1. bare (0001) face of ruthenium, MoCl5 adsorbed on a full inhibitor layer of butanethiol (bound by BuSH → C4H9S* + ½ H2; 5.7 per nm²), surface cell area 1.57 nm²: optB88-vdW//r2SCAN+rVV10 (remark: not checked against measurements; the adsorbed precursor is ionized, so this holds only at about one per cell) adsorption energy of the intact molecule, negative when bound -1.54 eV
2. (111)-oriented CoSi2 with a bare surface ending in the atomic planes Si, Co, Si, Cl atom (bonded to Si and Co of the surface) of reacted WCl5 (split into Cl2W (on Co and Si), 2 × Cl (on Si) and Cl (on Co and Si)), surface coverage 0.91 nm⁻²: RPBE ΔSCF on r2SCAN+rVV10 geometries (remark: its lab check passed, but had no case like this; other products may be lower) Cl 2p3/2 core-electron binding energy (CEBE) from E_F on a scale anchored to one measured line 198.65 eV
3. gas-phase reaction HfCl3(NEtMe) → HfCl3 + NEtMe: a collision-limit estimate on PBE0-D3(BJ) (remark: not checked against measurements) log10 of the upper limit to the high-pressure-limit rate constant (s⁻¹) at 200 °C -23.7, log10 of the upper limit to the high-pressure-limit rate constant (s⁻¹) at 300 °C -16.2, log10 of the upper limit to the high-pressure-limit rate constant (s⁻¹) at 400 °C -11.0
4. Si(100)-(2×1), with one H on each dimer atom, then modified (H replaced by F: 0.8 per nm²), recoil ejection of SiF from the surface, kick along the outward normal to the group SiF as a whole, which has 3 Si-Si bonds to the surface and whose Si lies 1.51 Å below the highest atom, 1.18 nm² cell at 0 K, one trajectory after a recoil of 8.685 eV: r2SCAN molecular dynamics magnetisation integrated within the SiF group's atomic spheres at t = 8.8 fs 0.00 μ_B, magnetisation integrated within the SiF group's atomic spheres at t = 19.3 fs 0.00 μ_B, magnetisation integrated within the SiF group's atomic spheres at t = 31.3 fs 0.24 μ_B, magnetisation integrated within the SiF group's atomic spheres at t = 44.8 fs 0.01 μ_B, magnetisation integrated within the SiF group's atomic spheres at t = 61.3 fs 0.00 μ_B, magnetisation integrated within the SiF group's atomic spheres at t = 80.8 fs 0.00 μ_B
5. hydroxylated monoclinic HfO2(-111) surface (2.3 terminal OH/nm², 2.3 bridging OH/nm²), O atom (in HMoO3; bonded to H and Mo) of the adsorbed product of the step O-MoO2Cl* + H2O → O-MoO2(OH)* + HCl (earlier: MoO2Cl2 binds at O-H and loses Cl as HCl), surface coverage 0.76 nm⁻²: r2SCAN on r2SCAN+rVV10 geometries (remark: the product may have lower forms) Bader charge on O in the ground state -1.15 e, net Bader charge of the core-ionized oxygen atom, core-hole charge included -0.72 e, adsorbate Bader electron gain in the core-hole state (overstates charge transfer) 0.34
6. initially bare cubic TaN(100), after replacing 7.8 N per nm² by 3 F each, 0.77 nm² supercell: RPBE//r2SCAN+rVV10 (remark: a rebuilt layer, which a real surface needn't reach; r2SCAN+rVV10's magnetism here may be an artefact; the slab may be too thin; the starting surface has a lower form) work function 5.14 eV, Φ(modified) − Φ(unmodified) 2.20 eV
7. NH2-terminated α-cristobalite SiO2(101) (4.9 NH2/nm²), reaction N-H* + RuO4 → N-RuO3(OH)*, surface cell area 1.63 nm²: optB88-vdW//r2SCAN+rVV10 (remark: r2SCAN+rVV10 missed its lab check on barriers; the slab has a lower form; the surface is metastable, as it has a lower form) activation barrier from the adsorbed state 1.37 eV, apparent barrier (transition state vs. separated reactants) 0.87 eV
8. W45B30N25 as a non-crystalline solid, melted and then quenched: r2SCAN on PBEsol geometries (remark: some light atoms bonded to each other; a learned potential made the glass) approximate W share of the PDOS at E_F 86 %, approximate B share of the PDOS at E_F 7 %, approximate N share of the PDOS at E_F 7 %